Relaxed structures from a DFT study of interstitial Au at the 1/2⟨110⟩ edge dislocation in Au (Fm-3m)

They can include metastable forms and reference structures, such as a clean host or a free molecule. Learned potentials proposed many of the starting structures, and made any amorphous part.

The host alone in the dipole's cell (Au744), relaxed in PBEsol:
744
Lattice="45.2454 0 0 0.075 28.1256 2.5003 0 0 10.0012" pbc="T T T"
Au 8.725 1.284 0.74
Au 23.877 1.319 0.722
Au 11.742 1.388 0.701
Au 14.77 1.437 0.679
Au 17.816 1.442 0.676
Au 20.855 1.407 0.688
Au 36.06 7.801 0.727
Au 38.955 7.782 0.73
Au 41.85 7.791 0.73
Au 44.749 7.834 0.726
Au 2.397 7.917 0.72
Au 30.28 7.947 0.721
Au 33.164 7.853 0.723
Au 5.265 8.04 0.729
Au 27.429 8.082 0.746
Au 32.926 0.916 0.844
Au 2.692 1.002 0.824
Au 29.917 1.037 0.81
Au 5.706 1.143 0.784
Au 26.898 1.183 0.766
Au 8.085 8.195 0.786
Au 24.631 8.24 0.828
Au 35.928 0.839 0.863
Au 38.932 0.809 0.869
Au 41.935 0.827 0.868
Au 44.934 0.892 0.854
Au 10.857 8.327 0.906
Au 21.872 8.342 0.965
Au 16.362 8.323 1.15
Au 19.122 8.338 1.106
Au 13.607 8.359 1.054
Au 13.216 3.692 1.431
Au 16.287 3.703 1.404
Au 19.368 3.695 1.414
Au 7.133 3.493 1.539
Au 25.469 3.533 1.517
Au 10.166 3.622 1.484
Au 22.428 3.647 1.46
Au 37.454 3.122 1.637
Au 40.42 3.116 1.639
Au 1.121 3.234 1.616
Au 34.483 3.171 1.627
Au 43.389 3.154 1.634
Au 31.499 3.261 1.604
Au 4.117 3.352 1.584
Au 28.495 3.389 1.567
Au 40.397 10.148 1.553
Au 0.866 10.234 1.57
Au 34.683 10.187 1.561
Au 37.539 10.153 1.553
Au 43.257 10.17 1.56
Au 3.705 10.35 1.588
Au 31.834 10.263 1.575
Au 29.002 10.393 1.602
Au 6.524 10.511 1.628
Au 26.189 10.561 1.65
Au 0.771 17.392 1.59
Au 31.971 17.425 1.588
Au 9.333 10.672 1.691
Au 23.378 10.706 1.72
Au 3.58 17.542 1.66
Au 29.161 17.584 1.653
Au 6.395 17.709 1.705
Au 26.345 17.747 1.695
Au 9.23 17.838 1.727
Au 12.082 17.914 1.737
Au 14.941 17.947 1.742
Au 17.8 17.95 1.741
Au 20.657 17.926 1.733
Au 23.508 17.863 1.719
Au 12.148 10.764 1.77
Au 14.959 10.774 1.836
Au 17.758 10.766 1.849
Au 20.563 10.766 1.799
Au 14.734 5.961 2.128
Au 17.836 5.956 2.11
Au 38.998 19.779 2.141
Au 11.62 5.932 2.216
Au 20.948 5.943 2.174
Au 41.756 19.745 2.212
Au 36.24 19.755 2.215
Au 27.105 5.74 2.337
Au 8.536 5.837 2.303
Au 24.056 5.868 2.272
Au 38.944 5.437 2.425
Au 33.065 5.519 2.405
Au 36.01 5.46 2.419
Au 41.877 5.45 2.424
Au 44.819 5.5 2.414
Au 2.53 5.586 2.391
Au 30.101 5.614 2.377
Au 5.511 5.705 2.356
Au 36.143 12.547 2.391
Au 38.979 12.53 2.381
Au 41.815 12.535 2.389
Au 33.307 12.6 2.413
Au 44.653 12.575 2.41
Au 2.242 12.672 2.435
Au 30.476 12.71 2.441
Au 44.506 19.75 2.358
Au 33.491 19.775 2.36
Au 22.379 27.209 2.44
Au 13.37 27.258 2.432
Au 16.373 27.289 2.426
Au 19.377 27.273 2.427
Au 5.064 12.825 2.466
Au 27.656 12.873 2.475
Au 7.881 12.995 2.504
Au 24.837 13.034 2.514
Au 10.707 13.117 2.546
Au 2.024 19.862 2.491
Au 30.726 19.899 2.486
Au 4.35 26.916 2.527
Au 28.402 26.956 2.511
Au 7.366 27.06 2.485
Au 25.385 27.099 2.469
Au 10.372 27.181 2.451
Au 22.01 13.134 2.558
Au 13.537 13.168 2.586
Au 16.361 13.175 2.607
Au 19.182 13.169 2.596
Au 4.832 20.019 2.564
Au 27.915 20.058 2.553
Au 7.691 20.151 2.58
Au 10.581 20.245 2.574
Au 25.055 20.183 2.569
Au 13.479 20.298 2.568
Au 16.376 20.317 2.565
Au 19.271 20.307 2.565
Au 22.166 20.265 2.567
Au 34.445 26.711 2.596
Au 37.479 26.662 2.616
Au 40.526 26.656 2.618
Au 43.559 26.691 2.604
Au 1.331 26.781 2.57
Au 31.424 26.814 2.557
Au 10.233 1.343 3.22
Au 25.387 1.255 3.243
Au 13.253 1.419 3.188
Au 16.292 1.444 3.176
Au 19.338 1.43 3.18
Au 22.366 1.37 3.203
Au 34.612 7.822 3.225
Au 37.507 7.787 3.229
Au 40.402 7.783 3.231
Au 43.299 7.808 3.229
Au 0.952 7.87 3.223
Au 31.719 7.895 3.221
Au 3.836 7.973 3.221
Au 28.849 8.009 3.228
Au 6.682 8.115 3.25
Au 37.576 14.928 3.192
Au 40.396 14.923 3.191
Au 43.223 14.935 3.222
Au 34.75 14.953 3.222
Au 1.189 0.941 3.341
Au 31.423 0.972 3.329
Au 4.198 1.07 3.305
Au 28.408 1.109 3.289
Au 7.215 1.216 3.262
Au 26.024 8.162 3.279
Au 9.475 8.27 3.34
Au 0.808 15.002 3.265
Au 31.922 15.035 3.265
Au 3.63 15.142 3.307
Au 29.101 15.185 3.305
Au 6.448 15.313 3.343
Au 26.282 15.354 3.34
Au 37.429 0.818 3.367
Au 40.434 0.812 3.369
Au 34.427 0.872 3.356
Au 43.435 0.854 3.363
Au 23.249 8.304 3.393
Au 9.273 15.454 3.372
Au 12.109 15.536 3.395
Au 20.619 15.545 3.396
Au 23.454 15.48 3.37
Au 14.947 15.565 3.411
Au 17.783 15.567 3.413
Au 6.047 22.422 3.435
Au 9.021 22.534 3.402
Au 26.699 22.459 3.42
Au 11.973 22.612 3.381
Au 20.78 22.63 3.375
Au 23.729 22.563 3.391
Au 14.911 22.654 3.371
Au 17.844 22.659 3.37
Au 12.233 8.358 3.48
Au 20.498 8.351 3.541
Au 32.773 22.209 3.542
Au 3.036 22.29 3.481
Au 29.708 22.328 3.466
Au 14.983 8.34 3.616
Au 17.743 8.322 3.647
Au 35.89 22.15 3.642
Au 45.214 22.181 3.557
Au 38.997 22.143 3.688
Au 42.1 22.136 3.65
Au 14.748 3.701 3.913
Au 17.829 3.701 3.904
Au 20.9 3.68 3.934
Au 38.993 17.333 3.942
Au 26.984 3.461 4.044
Au 8.648 3.562 4.013
Au 23.95 3.596 3.988
Au 11.689 3.666 3.956
Au 36.192 17.332 3.975
Au 41.794 17.32 3.975
Au 33.378 17.372 4.049
Au 35.969 3.141 4.133
Au 38.937 3.113 4.139
Au 41.904 3.13 4.138
Au 32.993 3.211 4.118
Au 44.876 3.189 4.128
Au 2.616 3.288 4.102
Au 30 3.321 4.088
Au 5.622 3.421 4.063
Au 38.968 10.147 4.053
Au 33.257 10.218 4.067
Au 36.111 10.166 4.057
Au 41.827 10.155 4.056
Au 44.685 10.196 4.064
Au 2.288 10.285 4.077
Au 30.415 10.321 4.086
Au 5.117 10.426 4.105
Au 27.594 10.475 4.123
Au 44.608 17.346 4.05
Au 2.176 17.46 4.128
Au 30.566 17.498 4.123
Au 7.928 10.596 4.157
Au 24.784 10.642 4.183
Au 10.74 10.73 4.23
Au 4.986 17.628 4.186
Au 27.755 17.669 4.177
Au 7.81 17.78 4.219
Au 24.929 17.811 4.209
Au 10.655 17.883 4.233
Au 13.511 17.935 4.24
Au 19.228 17.942 4.238
Au 22.084 17.9 4.227
Au 16.371 17.951 4.243
Au 4.433 24.638 4.249
Au 28.316 24.678 4.233
Au 7.445 24.776 4.207
Au 25.305 24.812 4.193
Au 10.434 24.885 4.177
Au 22.317 24.912 4.168
Au 13.409 24.956 4.161
Au 16.376 24.985 4.156
Au 19.343 24.97 4.157
Au 21.971 10.748 4.261
Au 13.555 10.776 4.307
Au 19.159 10.769 4.331
Au 34.392 24.435 4.345
Au 1.404 24.502 4.301
Au 31.346 24.536 4.287
Au 16.359 10.767 4.351
Au 37.458 24.401 4.385
Au 40.54 24.395 4.389
Au 43.605 24.415 4.355
Au 16.286 5.958 4.608
Au 19.389 5.955 4.633
Au 22.508 5.913 4.725
Au 13.179 5.955 4.667
Au 37.617 19.772 4.662
Au 40.379 19.767 4.66
Au 7.017 5.772 4.833
Au 25.588 5.808 4.809
Au 10.07 5.893 4.764
Au 43.131 19.734 4.783
Au 34.866 19.751 4.786
Au 37.478 5.444 4.923
Au 40.41 5.439 4.926
Au 1.049 5.539 4.904
Au 34.539 5.485 4.914
Au 43.346 5.471 4.921
Au 4.016 5.642 4.875
Au 31.586 5.562 4.893
Au 28.608 5.674 4.859
Au 37.561 12.536 4.884
Au 40.396 12.53 4.883
Au 43.234 12.549 4.899
Au 0.826 12.616 4.923
Au 31.89 12.647 4.927
Au 34.725 12.567 4.901
Au 0.639 19.794 4.93
Au 32.112 19.826 4.929
Au 11.871 27.225 4.94
Au 20.878 27.247 4.932
Au 14.871 27.279 4.928
Au 17.875 27.287 4.926
Au 3.654 12.743 4.95
Au 29.065 12.787 4.957
Au 6.472 12.912 4.985
Au 26.247 12.959 4.994
Au 9.293 13.065 5.025
Au 23.424 13.094 5.036
Au 3.421 19.941 5.036
Au 29.327 19.981 5.028
Au 2.84 26.845 5.049
Au 29.913 26.882 5.034
Au 5.859 26.989 5.006
Au 26.892 27.03 4.989
Au 8.871 27.125 4.967
Au 23.881 27.159 4.953
Au 12.122 13.151 5.067
Au 14.95 13.175 5.101
Au 17.771 13.173 5.106
Au 20.595 13.158 5.079
Au 6.256 20.09 5.077
Au 26.49 20.126 5.065
Au 9.134 20.203 5.079
Au 23.613 20.229 5.068
Au 12.03 20.276 5.071
Au 14.928 20.311 5.066
Au 17.823 20.316 5.065
Au 20.719 20.29 5.066
Au 35.959 26.68 5.109
Au 39.002 26.654 5.119
Au 42.045 26.668 5.114
Au 45.068 26.729 5.089
Au 32.934 26.755 5.078
Au 8.725 1.284 5.741
Au 23.877 1.319 5.722
Au 11.742 1.388 5.702
Au 14.77 1.437 5.68
Au 17.816 1.442 5.676
Au 20.855 1.407 5.689
Au 36.06 7.801 5.728
Au 38.955 7.782 5.73
Au 41.85 7.791 5.731
Au 44.749 7.834 5.727
Au 2.397 7.917 5.721
Au 30.28 7.947 5.722
Au 33.164 7.853 5.723
Au 5.265 8.04 5.729
Au 27.429 8.082 5.746
Au 36.164 14.936 5.704
Au 38.986 14.925 5.687
Au 41.808 14.924 5.704
Au 33.336 14.985 5.744
Au 44.638 14.96 5.743
Au 32.926 0.916 5.845
Au 2.692 1.002 5.825
Au 29.917 1.037 5.81
Au 5.706 1.143 5.785
Au 26.898 1.183 5.766
Au 8.085 8.195 5.787
Au 24.631 8.24 5.829
Au 2.22 15.064 5.787
Au 30.51 15.103 5.786
Au 5.039 15.227 5.826
Au 27.692 15.272 5.824
Au 35.928 0.839 5.863
Au 38.932 0.809 5.869
Au 41.935 0.827 5.868
Au 44.934 0.892 5.854
Au 10.857 8.327 5.907
Au 7.859 15.39 5.859
Au 24.87 15.425 5.856
Au 10.69 15.503 5.884
Au 22.037 15.52 5.884
Au 13.528 15.556 5.904
Au 16.365 15.569 5.915
Au 19.2 15.56 5.907
Au 28.198 22.396 5.941
Au 7.538 22.482 5.917
Au 25.211 22.515 5.904
Au 10.499 22.577 5.89
Au 13.443 22.637 5.875
Au 19.311 22.649 5.872
Au 22.252 22.601 5.882
Au 16.378 22.661 5.87
Au 21.872 8.342 5.966
Au 1.511 22.229 6.014
Au 31.232 22.263 5.999
Au 4.548 22.357 5.956
Au 19.122 8.338 6.106
Au 13.607 8.359 6.054
Au 43.659 22.15 6.106
Au 34.329 22.171 6.094
Au 16.362 8.323 6.15
Au 37.445 22.144 6.176
Au 40.547 22.138 6.18
Au 13.216 3.692 6.431
Au 16.287 3.703 6.404
Au 19.368 3.695 6.415
Au 7.133 3.493 6.54
Au 25.469 3.533 6.517
Au 10.166 3.622 6.485
Au 22.428 3.647 6.46
Au 34.786 17.342 6.51
Au 37.594 17.333 6.451
Au 40.392 17.327 6.451
Au 43.2 17.323 6.51
Au 37.454 3.122 6.637
Au 40.42 3.116 6.64
Au 1.121 3.234 6.617
Au 34.483 3.171 6.628
Au 43.389 3.154 6.635
Au 31.499 3.261 6.605
Au 4.117 3.352 6.585
Au 28.495 3.389 6.567
Au 40.397 10.148 6.554
Au 0.866 10.234 6.57
Au 34.683 10.187 6.562
Au 37.539 10.153 6.554
Au 43.257 10.17 6.56
Au 3.705 10.35 6.589
Au 31.834 10.263 6.576
Au 29.002 10.393 6.602
Au 6.524 10.511 6.628
Au 0.771 17.392 6.591
Au 31.971 17.425 6.589
Au 26.189 10.561 6.65
Au 9.333 10.672 6.692
Au 23.378 10.706 6.721
Au 3.58 17.542 6.66
Au 29.161 17.584 6.653
Au 6.395 17.709 6.706
Au 26.345 17.747 6.696
Au 9.23 17.838 6.728
Au 12.082 17.914 6.737
Au 14.941 17.947 6.743
Au 17.8 17.95 6.742
Au 20.657 17.926 6.734
Au 23.508 17.863 6.719
Au 5.942 24.709 6.727
Au 26.808 24.748 6.712
Au 8.942 24.835 6.691
Au 11.923 24.926 6.668
Au 20.829 24.946 6.661
Au 23.809 24.867 6.679
Au 14.893 24.976 6.658
Au 17.859 24.983 6.656
Au 12.148 10.764 6.77
Au 14.959 10.774 6.837
Au 17.758 10.766 6.85
Au 20.563 10.766 6.8
Au 45.129 24.45 6.829
Au 32.866 24.478 6.817
Au 2.92 24.567 6.774
Au 29.829 24.605 6.759
Au 35.922 24.411 6.87
Au 38.999 24.397 6.892
Au 42.075 24.399 6.877
Au 14.734 5.961 7.128
Au 17.836 5.956 7.11
Au 38.998 19.779 7.142
Au 11.62 5.932 7.217
Au 20.948 5.943 7.175
Au 41.756 19.745 7.212
Au 36.24 19.755 7.215
Au 27.105 5.74 7.338
Au 8.536 5.837 7.303
Au 24.056 5.868 7.272
Au 38.944 5.437 7.426
Au 33.065 5.519 7.405
Au 36.01 5.46 7.42
Au 41.877 5.45 7.425
Au 44.819 5.5 7.414
Au 2.53 5.586 7.391
Au 30.101 5.614 7.378
Au 5.511 5.705 7.356
Au 36.143 12.547 7.391
Au 38.979 12.53 7.381
Au 41.815 12.535 7.39
Au 33.307 12.6 7.414
Au 44.653 12.575 7.411
Au 2.242 12.672 7.436
Au 30.476 12.71 7.442
Au 44.506 19.75 7.359
Au 33.491 19.775 7.36
Au 22.379 27.209 7.44
Au 13.37 27.258 7.432
Au 16.373 27.289 7.426
Au 19.377 27.273 7.428
Au 5.064 12.825 7.467
Au 27.656 12.873 7.475
Au 7.881 12.995 7.505
Au 24.837 13.034 7.515
Au 10.707 13.117 7.546
Au 2.024 19.862 7.491
Au 30.726 19.899 7.487
Au 4.35 26.916 7.528
Au 28.402 26.956 7.512
Au 7.366 27.06 7.486
Au 25.385 27.099 7.47
Au 10.372 27.181 7.452
Au 22.01 13.134 7.559
Au 13.537 13.168 7.587
Au 16.361 13.175 7.608
Au 19.182 13.169 7.597
Au 4.832 20.019 7.565
Au 27.915 20.058 7.554
Au 7.691 20.151 7.581
Au 10.581 20.245 7.575
Au 25.055 20.183 7.569
Au 13.479 20.298 7.568
Au 16.376 20.317 7.565
Au 19.271 20.307 7.565
Au 22.166 20.265 7.567
Au 34.445 26.711 7.596
Au 37.479 26.662 7.616
Au 40.526 26.656 7.619
Au 43.559 26.691 7.605
Au 1.331 26.781 7.57
Au 31.424 26.814 7.557
Au 10.233 1.343 8.22
Au 25.387 1.255 8.244
Au 13.253 1.419 8.188
Au 16.292 1.444 8.177
Au 19.338 1.43 8.18
Au 22.366 1.37 8.203
Au 34.612 7.822 8.226
Au 37.507 7.787 8.23
Au 40.402 7.783 8.231
Au 43.299 7.808 8.23
Au 0.952 7.87 8.224
Au 31.719 7.895 8.222
Au 3.836 7.973 8.222
Au 28.849 8.009 8.229
Au 37.576 14.928 8.192
Au 40.396 14.923 8.192
Au 43.223 14.935 8.222
Au 34.75 14.953 8.223
Au 1.189 0.941 8.341
Au 31.423 0.972 8.329
Au 4.198 1.07 8.306
Au 28.408 1.109 8.289
Au 7.215 1.216 8.263
Au 6.682 8.115 8.25
Au 26.024 8.162 8.279
Au 9.475 8.27 8.341
Au 0.808 15.002 8.265
Au 31.922 15.035 8.265
Au 3.63 15.142 8.307
Au 29.101 15.185 8.306
Au 6.448 15.313 8.344
Au 26.282 15.354 8.341
Au 37.429 0.818 8.368
Au 40.434 0.812 8.37
Au 34.427 0.872 8.356
Au 43.435 0.854 8.364
Au 23.249 8.304 8.393
Au 9.273 15.454 8.372
Au 12.109 15.536 8.395
Au 20.619 15.545 8.397
Au 23.454 15.48 8.371
Au 14.947 15.565 8.412
Au 17.783 15.567 8.413
Au 6.047 22.422 8.435
Au 9.021 22.534 8.402
Au 26.699 22.459 8.421
Au 11.973 22.612 8.381
Au 20.78 22.63 8.376
Au 23.729 22.563 8.392
Au 14.911 22.654 8.372
Au 17.844 22.659 8.37
Au 12.233 8.358 8.481
Au 20.498 8.351 8.541
Au 32.773 22.209 8.543
Au 3.036 22.29 8.481
Au 29.708 22.328 8.466
Au 14.983 8.34 8.616
Au 17.743 8.322 8.647
Au 35.89 22.15 8.643
Au 45.214 22.181 8.557
Au 38.997 22.143 8.689
Au 42.1 22.136 8.651
Au 14.748 3.701 8.913
Au 17.829 3.701 8.905
Au 20.9 3.68 8.935
Au 38.993 17.333 8.943
Au 26.984 3.461 9.044
Au 8.648 3.562 9.013
Au 23.95 3.596 8.989
Au 11.689 3.666 8.957
Au 36.192 17.332 8.976
Au 41.794 17.32 8.975
Au 33.378 17.372 9.05
Au 35.969 3.141 9.134
Au 38.937 3.113 9.139
Au 41.904 3.13 9.139
Au 32.993 3.211 9.118
Au 44.876 3.189 9.128
Au 2.616 3.288 9.103
Au 30 3.321 9.088
Au 5.622 3.421 9.064
Au 38.968 10.147 9.053
Au 33.257 10.218 9.068
Au 36.111 10.166 9.057
Au 41.827 10.155 9.057
Au 44.685 10.196 9.065
Au 2.288 10.285 9.078
Au 30.415 10.321 9.087
Au 5.117 10.426 9.106
Au 27.594 10.475 9.123
Au 44.608 17.346 9.051
Au 2.176 17.46 9.128
Au 30.566 17.498 9.124
Au 7.928 10.596 9.158
Au 24.784 10.642 9.183
Au 10.74 10.73 9.231
Au 4.986 17.628 9.186
Au 27.755 17.669 9.178
Au 7.81 17.78 9.219
Au 24.929 17.811 9.21
Au 10.655 17.883 9.233
Au 13.511 17.935 9.241
Au 19.228 17.942 9.239
Au 22.084 17.9 9.227
Au 16.371 17.951 9.244
Au 4.433 24.638 9.249
Au 28.316 24.678 9.234
Au 7.445 24.776 9.208
Au 25.305 24.812 9.194
Au 10.434 24.885 9.178
Au 22.317 24.912 9.168
Au 13.409 24.956 9.162
Au 16.376 24.985 9.157
Au 19.343 24.97 9.158
Au 21.971 10.748 9.261
Au 13.555 10.776 9.308
Au 19.159 10.769 9.332
Au 34.392 24.435 9.346
Au 1.404 24.502 9.302
Au 31.346 24.536 9.288
Au 16.359 10.767 9.352
Au 37.458 24.401 9.386
Au 40.54 24.395 9.389
Au 43.605 24.415 9.355
Au 16.286 5.958 9.609
Au 19.389 5.955 9.633
Au 22.508 5.913 9.726
Au 13.179 5.955 9.667
Au 37.617 19.772 9.662
Au 40.379 19.767 9.661
Au 7.017 5.772 9.833
Au 25.588 5.808 9.81
Au 10.07 5.893 9.765
Au 43.131 19.734 9.784
Au 34.866 19.751 9.786
Au 37.478 5.444 9.924
Au 40.41 5.439 9.926
Au 1.049 5.539 9.905
Au 34.539 5.485 9.914
Au 43.346 5.471 9.921
Au 4.016 5.642 9.876
Au 31.586 5.562 9.893
Au 28.608 5.674 9.86
Au 37.561 12.536 9.884
Au 40.396 12.53 9.884
Au 43.234 12.549 9.9
Au 0.826 12.616 9.923
Au 31.89 12.647 9.928
Au 34.725 12.567 9.902
Au 0.639 19.794 9.931
Au 32.112 19.826 9.929
Au 11.871 27.225 9.94
Au 20.878 27.247 9.932
Au 14.871 27.279 9.928
Au 17.875 27.287 9.926
Au 3.654 12.743 9.951
Au 29.065 12.787 9.958
Au 6.472 12.912 9.986
Au 26.247 12.959 9.995
Au 9.293 13.065 10.026
Au 23.424 13.094 10.037
Au 3.421 19.941 10.037
Au 29.327 19.98 10.029
Au 2.84 26.845 10.049
Au 29.913 26.882 10.035
Au 5.859 26.989 10.006
Au 26.892 27.03 9.99
Au 8.871 27.125 9.968
Au 23.881 27.159 9.953
Au 12.122 13.151 10.068
Au 14.95 13.175 10.101
Au 17.771 13.173 10.107
Au 20.595 13.158 10.08
Au 6.256 20.09 10.078
Au 26.49 20.126 10.066
Au 9.134 20.203 10.079
Au 23.613 20.229 10.069
Au 12.03 20.276 10.071
Au 14.928 20.311 10.067
Au 17.823 20.316 10.065
Au 20.719 20.29 10.066
Au 35.959 26.68 10.109
Au 39.002 26.654 10.119
Au 42.045 26.668 10.115
Au 45.068 26.729 10.09
Au 32.934 26.755 10.079
Au 36.164 14.936 10.705
Au 38.986 14.925 10.688
Au 41.808 14.924 10.704
Au 33.336 14.985 10.744
Au 44.638 14.96 10.744
Au 2.22 15.064 10.787
Au 30.51 15.103 10.786
Au 5.039 15.227 10.827
Au 27.692 15.272 10.824
Au 7.859 15.39 10.859
Au 24.87 15.425 10.856
Au 10.69 15.503 10.884
Au 22.037 15.52 10.885
Au 13.528 15.556 10.905
Au 16.365 15.569 10.915
Au 19.2 15.56 10.907
Au 28.198 22.396 10.941
Au 7.538 22.482 10.918
Au 25.211 22.515 10.905
Au 10.499 22.577 10.891
Au 13.443 22.637 10.876
Au 19.311 22.649 10.872
Au 22.252 22.601 10.882
Au 16.378 22.661 10.87
Au 1.511 22.229 11.015
Au 31.232 22.263 11
Au 4.548 22.357 10.956
Au 34.329 22.171 11.094
Au 43.659 22.15 11.106
Au 37.445 22.144 11.176
Au 40.547 22.138 11.18
Au 34.786 17.342 11.511
Au 37.594 17.333 11.452
Au 40.392 17.327 11.451
Au 43.2 17.323 11.511
Au 5.941 24.709 11.727
Au 26.808 24.748 11.712
Au 8.942 24.835 11.691
Au 11.923 24.926 11.668
Au 20.829 24.946 11.662
Au 23.809 24.867 11.679
Au 14.893 24.976 11.659
Au 17.859 24.983 11.657
Au 45.129 24.45 11.829
Au 32.866 24.478 11.817
Au 2.92 24.567 11.775
Au 29.829 24.605 11.76
Au 35.922 24.411 11.87
Au 38.999 24.397 11.892
Au 42.075 24.399 11.877
